First-principles data

formula, space group, system, method, remark, result
the gas-phase dissociative ionization e⁻ + CaH2 → CaH⁺ + H + 2 e⁻, -, -, PBE0-D3(BJ)//ωB97X-D3(BJ), not checked against measurements, 0 K thermochemical limit for the reaction 8.04 eV
"N-MoCl4* on amorphous Si3N4 (4.3 NH2 nm⁻², 4.3 NH nm⁻²) formed from MoCl5 and N-H* by HCl elimination", -, "reaction MoCl4* + H2 → MoHCl3* + HCl, in-plane cell area 1.16 nm², pressure of the gas 10 Pa", transition-state theory on rev-vdW-DF2//r²SCAN+rVV10, not checked against measurements; its edge-sharing tetrahedra may be unusually reactive; one patch of a glass that a learned potential made; the precursor's own reaction is doubtful; the slab has a lower form, "activation energy for reaction out of the adsorbed state from the Arrhenius equation at 250 °C 0.99 eV; common logarithm of the forward reaction rate coefficient (per second, from the adsorbed state) at 250 °C 0.1; log10 of the reaction probability at 250 °C -12.6"
coherently strained 2 ML Ni overlayer on Cu(111), -, -, r²SCAN+rVV10, the added element's arrangement is assumed, work function Φ 4.86 eV
polar orthorhombic (Pca21) Hf0.5Zr0.5O2 with uncompensated vacancies on 3.12% of the O sites, -, "(111) film at 0% biaxial strain, one quasi-random Hf16Zr16O62 cell", r2SCAN, not checked against measurements, "mean static dielectric constant at fixed strain 23.6; out-of-plane static dielectric constant at fixed strain 23.6; mean optical dielectric constant 5.27; static dielectric constant along the long a axis at fixed strain 20.8; static dielectric tensor component ε_22 at constant strain 25.6; low-frequency dielectric constant along [001], the polar axis, at constant strain 24.3"
IrSi, Pnma, "O migration by the interstitial mechanism, in the slowest direction, along [100]", PBEsol + harmonic transition-state theory on rescaled r²SCAN geometries and vibrations, "not checked against measurements; one hop wasn't confirmed by a DFT saddle, so a barrier may be higher; most of the impurity would be trapped at vacancies, so a measured diffusivity would be lower", common logarithm of the diffusion constant in m² s⁻¹ at 100 °C -22.8; common logarithm of the diffusion constant in m² s⁻¹ at 400 °C -15.3; common logarithm of the diffusion constant in m² s⁻¹ at 800 °C -11.9; Arrhenius activation energy E_a of diffusion at 400 °C 1.24 eV; log10 of the diffusion pre-exponential factor D_0 (m²/s) at 400 °C -6.0
"fluorinated monoclinic HfO2(-111), with 18.3 F per nm²", -, "band of the Hf-F stretch of F bonded to two Hf (mixed with the antisymmetric Hf-F stretch of F bonded to three Hf; skeletal bend at Hf bonded to five F and three O; 6 modes per cell), 1.3 nm² cell", PBEsol, "not checked against measurements; less sure, as it couples to atoms that were held", out-of-plane IR intensity per cell 49 km/mol
3C-SiC, F-43m, "Au on C's site, in the growth that favours it most, with chemical potentials relative to the elements of -0.02 eV for Au and -0.59 eV for C", r²SCAN with HSE06 band edges, not converged with the cell's size; not checked against measurements, formation energy E_f of the defect with charge +2 for a Fermi level at the top of the valence band 2.79 eV; formation energy E_f of the defect with charge +1 for a Fermi level at the top of the valence band 4.54 eV; formation energy E_f of the defect with charge -1 for a Fermi level at the top of the valence band 9.72 eV
hexagonal La2O3, P-3m1, "silicon replacing oxygen (Si_O), site 2d, coordinated by 4 La and 3 O at 2.60 Å on average", HSE06, r2SCAN misplaces the host's 4f levels; the host's gap may be too narrow, (0/+4) charge transition level above the VBM 3.76 eV; (0/+4) charge transition level below the CBM 1.51 eV; (−2/0) charge transition level above the VBM 3.96 eV; (−2/0) charge transition level below the CBM 1.32 eV
"AsH3 adsorbed on hydroxylated anatase TiO2(001), with 4.7 terminal OH per nm²", -, "coverage 0.78 per nm², intact", rev-vdW-DF2//r²SCAN+rVV10, not checked against measurements; the real surface's reconstruction is left out, E_ads (negative for stable adsorption) -0.30 eV
gaseous InMe(vinyl), -, name: methyl(vinyl)indium, ωB97X-D3(BJ), -, Hirshfeld partial charge on indium 0.40 e; total Hirshfeld charge of the methyl group -0.19 e; net Hirshfeld charge of the vinyl fragment -0.21 e; In Hirshfeld spin population 0.71; Hirshfeld spin population on the methyl ligand 0.15; vinyl Hirshfeld spin population 0.14
CoSi2, Fm-3m, "fluorite structure, [100] tension at a constant hydrostatic pressure of 8 GPa, other stress components relaxed, stress and strain relative to the hydrostatic state", r2SCAN, "not checked against measurements; run without spin, though a magnetic state lies lower at the highest stress; in r2SCAN an instability sets in before the peak", ideal tensile strength (first maximum of the true stress) 51.2 GPa; engineering tensile strain at peak stress 60 %
bare Ru(0001), -, "ordered monolayer of the carboxylic acid C5H10O2 (R-COOH → RCOO* + ½ H2, R = butyl)", r²SCAN+rVV10 on rev-vdW-DF2 geometries, "not checked against measurements; a small difference, which magnifies errors", differential reaction energy per molecule from 3.97 to 4.54 molecules/nm² (negative = favorable) -3.1 eV; differential reaction energy per molecule from 4.54 to 5.29 molecules/nm² (negative = favorable) -0.8 eV
unfunctionalized Cu2O(111), -, "ordered monolayer of the thiol C6HF5S (R-SH → RS* + H*, R = pentafluorophenyl, H* on a surface anion), coverage 3.23 molecules nm⁻², 2 per surface cell", rev-vdW-DF2, "this kind of calculation missed its lab check; such tilts were far too large; a non-stoichiometric surface may be more stable; the molecules pull a cation off the surface, and may etch it", mean chain tilt from the substrate normal 46 degrees
gaseous GeH2(NMe2), -, name: (dimethylamido)dihydridogermanium, ωB97X-D3(BJ), -, vibrational zero-point energy 2.643 eV
gaseous Ga(SiH3), -, name: (silyl)gallium, binary-encounter-Bethe (BEB) theory on Hartree-Fock orbitals with an ωB97M-V threshold, not checked against measurements, total electron impact ionisation cross-section at 50 eV 8.63 Å²; total electron impact ionisation cross-section at 70 eV 8.50 Å²; total electron impact ionisation cross-section at 100 eV 7.81 Å²; total electron impact ionisation cross-section at 200 eV 5.84 Å²; total electron impact ionisation cross-section at 500 eV 3.41 Å²; total electron impact ionisation cross-section at 1000 eV 2.11 Å²
gaseous 1-methoxy-2-methyl-2-propanol (Hmmp), -, "C atom (bonded to 3 H and O), isolated molecule", HSE06 ΔSCF on r²SCAN+rVV10 geometries, -, "C 1s binding energy (referenced to the vacuum level, calibrated to one measured line) 292.34 eV; ΔBE(C 1s) vs. gas-phase CH4 (reference C bonded to 4 H) 1.50 eV"
CH3 adsorbed on the hydroxylated α-Al2O3 (0001) surface (15.3 bridging OH nm⁻²), -, "intact molecule, surface coverage 0.73 nm^-2", r²SCAN+rVV10, -, "nearest nonbonded approach of adsorbate C to surface H 2.44 Å; largest C-H bond length change, adsorbed minus free molecule 0.004 Å"
vapor-phase WCl(NH2) splitting into neutral WCl and NH2 fragments, -, -, r²SCAN-D4//ωB97X-D3(BJ), not checked against measurements; a ground state's spin is unsure, D_0 4.08 eV
ZnInGaO4, R3m, "phosphorus replacing indium (P_In), ordered cell, q = +2, no phonon-electron scattering, n_def = 1e20 cm⁻³, isotropic average", HSE06 (partly with r²SCAN force constants) + T-matrix and Boltzmann transport, "the same calculation in r2SCAN missed its lab check on dopants that give free carriers; the defect's scattering is probably a little low; the real, disordered material conducts heat much less well", phonon thermal conductivity at 300 K with defect-induced force-constant changes but no mass difference 20.5 W/m-K
gaseous LaH(NHMe)2, -, name: hydridobis(methylamido)lanthanum, r²SCAN-D4//ωB97X-D3(BJ), not checked against measurements, VIE 7.31 eV; adiabatic IP (cation undergoes rearrangement) 5.85 eV; electron affinity (vertical) 0.32 eV; electron affinity E(optimized neutral) − E(optimized anion) 0.43 eV; VDE (anion) 0.50 eV
the gas-phase dissociative electron attachment e⁻ + TiBr3 → TiBr2⁻ + Br, -, -, PBE0-D3(BJ)//ωB97X-D3(BJ), not checked against measurements; a ground state's spin is unsure, 0 K thermochemical limit for the reaction 2.27 eV
reaction Pt(MeCp)(CH3)* → Pt(CH3)* + (MeCp)* on Pt(111), -, -, optB88-vdW//rev-vdW-DF2, this method puts whole depositions too far uphill, energy of reaction with all species adsorbed separately -0.07 eV
2-atom Sb cluster on H-passivated Si(111) with one H per surface Si atom, -, lowest-energy 3D or upright configuration, r²SCAN+rVV10, -, "r_min(Sb-Sb) within the cluster 2.48 Å; minimum distance to surface H atoms 3.17 Å; Σq_Bader over the cluster atoms 0.02 e; μ_spin(cluster), Hirshfeld 0.0 Bohr magnetons; binding energy of the cluster to the surface, relative to the free cluster in the same frozen geometry (positive if bound) 0.18 eV"
gaseous MoO2(NH2), -, name: amidodioxomolybdenum, PBE0-D3(BJ)//ωB97X-D3(BJ), not checked against measurements, VIE 8.87 eV; IP_ad 8.53 eV; electron affinity (vertical) 1.32 eV; electron affinity E(optimized neutral) − E(optimized anion) 1.48 eV; VDE (anion) 1.55 eV
amorphous In2O3 (a-In2O3), -, "In atom (bonded to 6 O at 2.09 to 2.53 Å), quenched sample no. 1, free of defects", r2SCAN, "such values missed their lab check, which had only other elements; a learned potential made the glass", indium-115 quadrupolar coupling C_Q -270 MHz; asymmetry η_Q of the quadrupole coupling tensor 0.60
oxygen vacancy in amorphous Ga–Zn–O (Ga:Zn = 2:1), -, "realization no. 3 of the 168-atom cell, electron chemical potential at the CBM, atomic reference ½O2", DD-PBE0, a learned potential made the glass; not checked against measurements, min. E_f over sites (charge state +2) 4.28 eV; min. E_f over sites (charge state 0) 3.10 eV
amorphous Si36O75H6 cell representing SiO2 with one OH per six silicon atoms, -, "reaction Si-O + H2 → Si-H + H-O of one molecule with one Si-O bond, one bond selected for low E_TS, r = 1.63 Å, CN(attacked Si) = 4 O, CN(leaving O) = 2 Si, θ(Si–O–Si) = 138°", transition-state theory on r²SCAN+rVV10, not checked against measurements; the glass is a bond-switching model; no tunnelling or back reaction, base-10 logarithm of the ZPE-inclusive rate prefactor in s⁻¹ at 900 °C 10.0
the reaction CO* → C* + O* on Al-terminated RuAl(100), -, -, optB88-vdW//rev-vdW-DF2, the same calculation in rev-vdW-DF2 missed its lab check, activation energy from the adsorbed reactant 0.61 eV; saddle-point energy with respect to the gaseous reactant -0.26 eV
bare Si(001)-2×1 surface, -, "reaction SiH2(g) → SiH2* (addition to dangling bonds; the Si atom bridges the two sites) at neighbouring atoms of two dimers in one row (bare Ge and bare Ge), slab model with a 2.36 nm² lateral cell", r²SCAN+rVV10, "a state with two lone dangling bonds may have a lower, spin-polarized form", "R_Si–Ge (product, shorter of two bonds formed) 2.44 Å; newly formed Si-Ge bond length in the product (longer of two) 2.45 Å"
oxidation by aqueous Br2 of the Si–Si bond in silicon modeled as a Si(OH)3–SiH3 cluster, -, "extra explicit H2O: 3, etchant: 1 mol/L, mechanism: one-step oxidation", r²SCAN-D4/SMD//B3LYP-D4, this method missed its lab check, Gibbs free energy barrier at 25 °C (largest rise from the reactants or any preceding minimum) 38.3 kJ/mol; log10 of the Eyring rate constant per bond (s⁻¹) at 25 °C and 1 M etchant 6.1
AsGaIn≡As• centre near the interface of Al2O3 on As-terminated In0.5Ga0.5As(001), -, "1.3 Å into the In0.5Ga0.5As from interface 1, the upper As-terminated (001) face of In0.5Ga0.5As against Al2O3, total charge +1, reaction: As-H + H in a bond of the channel → bare As + H2", r²SCAN + transition-state theory with a kT/h prefactor, one path at one site in one model; the bonds that change differ from those named; a lower spin state wasn't relaxed; not checked against measurements, log10 of the ZPE-corrected reverse rate constant in s⁻¹ at 125 °C 4.4; log10 of the ZPE-corrected reverse rate constant in s⁻¹ at 400 °C 8.1
Cl⁺ fragment ion production via e⁻ + TaF3Cl → TaF3 + Cl⁺ + 2e⁻ in the gas phase, -, -, r²SCAN-D4//ωB97X-D3(BJ), not checked against measurements, 0 K thermochemical limit for the reaction 17.46 eV